First-principles data

According to G0W0 from r2SCAN (with r2SCAN's spin-orbit coupling added), wurtzite MgTe has a theoretical lowest direct G₀W₀ quasiparticle gap including SOC of 3.88 eV and a lowest direct bandgap relative to the fundamental bandgap (one-shot GW with spin-orbit interaction) of 0.00 eV.
According to G0W0 from r2SCAN (with r2SCAN's spin-orbit coupling added), PbIBr2 [C2/m] has a theoretical lowest direct G₀W₀ quasiparticle gap including SOC of 3.22 eV and a lowest direct bandgap relative to the fundamental bandgap (one-shot GW with spin-orbit interaction) of 0.07 eV.